gas-phase protolysis Co(EtCp)2 + CH3OH → Co(CH3O)(EtCp) + EtCpH, EtCpH: 1-ethylcyclopentadiene; PW6B95-D3(BJ)//ωB97X-D3(BJ) (remark: the same calculation in ωB97M-V missed its lab check on transition metals' reaction enthalpies); ΔH of reaction at 298 K: 104.9 kJ mol⁻¹
PtHF$_{5}$ + BH$_{3}$ → PtH$_{2}$F$_{4}$ + BH$_{2}$F (gas-phase ligand exchange); PBE0-D3(BJ)//ωB97X-D3(BJ) (remark: not checked against measurements; a species has a lower, rearranged form; strong spin-orbit coupling is left out); ΔH of reaction at 298 K: -586.2 kJ mol⁻¹
gas-phase reaction HfCp2Cl2 + Si(OH)(NH2)3 → Hf(OSi(NH2)3)CpCl2 + CpH, second reactant: a molecular model of a silanol on nitride; surface modeled: silicon nitride; r2SCAN-D4//ωB97X-D3(BJ) (remark: not checked against measurements; the new group bends back onto the metal, which a surface may not allow); ΔH of reaction at 298 K: -38.5 kJ mol⁻¹
protolytic elimination of CH$_{4}$ from Si(CH$_{3}$)(NH$_{2}$)$_{3}$ + NH$_{3}$ to form Si(NH$_{2}$)$_{4}$ in the gas phase; CCSD(T)//ωB97X-D3(BJ); ΔH of reaction at 298 K: -73.5 kJ mol⁻¹
the gas-phase protolysis SiBr4 + CH3CH2OH → SiBr3OCH2CH3 + HBr; ωB97M-V//ωB97X-D3(BJ); ΔH of reaction at 298 K: -39.2 kJ mol⁻¹; ΔG$_{r}$ at 1 bar and 100 °C: -36.5 kJ mol⁻¹; ΔG$_{r}$ at 1 bar and 200 °C: -35.2 kJ mol⁻¹; ΔG$_{r}$ at 1 bar and 300 °C: -33.9 kJ mol⁻¹; ΔG$_{r}$ at 1 bar and 400 °C: -32.5 kJ mol⁻¹
the gas-phase protolysis Co(EtCp)2 + HCOOH → Co(EtCp)(HCOO) + EtCpH, EtCpH: 1-ethylcyclopentadiene; r2SCAN-D4//ωB97X-D3(BJ) (remark: the same calculation in ωB97M-V missed its lab check on transition metals' reaction enthalpies; a ground state's spin is unsure); ΔH of reaction at 298 K: 65.5 kJ mol⁻¹
the gas-phase ligand exchange Zr(CH3)3Cl + Al(CH3)3 → Zr(CH3)4 + Al(CH3)2Cl; CCSD(T)//ωB97X-D3(BJ) (remark: not checked against measurements); ΔH of reaction at 298 K: 44.3 kJ mol⁻¹
gas-phase addition reaction of RuOF$_{4}$ with SiH$_{4}$ giving RuH(SiH$_{3}$O)F$_{4}$; PBE0-D3(BJ)//ωB97X-D3(BJ) (remark: not checked against measurements; spin-contaminated; a species has a lower, rearranged form); ΔH of reaction at 298 K: 19.2 kJ mol⁻¹
oxidative addition reaction RuH$_{2}$(PF$_{3}$)$_{3}$ + SiH$_{2}$Cl$_{2}$ → RuH$_{3}$(SiHCl$_{2}$)(PF$_{3}$)$_{3}$ in the gas phase; PW6B95-D3(BJ)//ωB97X-D3(BJ) (remark: the same calculation in ωB97M-V missed its lab check on transition metals' reaction enthalpies); ΔH of reaction at 298 K: -128.2 kJ mol⁻¹
the gas-phase protolysis WH(CH3)5 + H2 → WH2(CH3)4 + CH4; PBE0-D3(BJ)//ωB97X-D3(BJ) (remark: the same calculation in ωB97M-V missed its lab check on transition metals' reaction enthalpies); ΔH of reaction at 298 K: -68.9 kJ mol⁻¹
protolytic elimination of CH$_{3}$CHCH$_{2}$ from Rh(CH$_{2}$CHCH$_{2}$)$_{3}$ + CH$_{3}$SH to form Rh(CH$_{2}$CHCH$_{2}$)$_{2}$(CH$_{3}$S) in the gas phase; PBE0-D3(BJ)//ωB97X-D3(BJ) (remark: the same calculation in ωB97M-V missed its lab check on transition metals' reaction enthalpies); ΔH of reaction at 298 K: -20.0 kJ mol⁻¹
the gas-phase protolysis Mo(N(CH3)2)4 + N2H4 → Mo(N(CH3)2)3(NH2NH) + HN(CH3)2; PW6B95-D3(BJ)//ωB97X-D3(BJ) (remark: the same calculation in ωB97M-V missed its lab check on transition metals' reaction enthalpies); ΔH of reaction at 298 K: -2.3 kJ mol⁻¹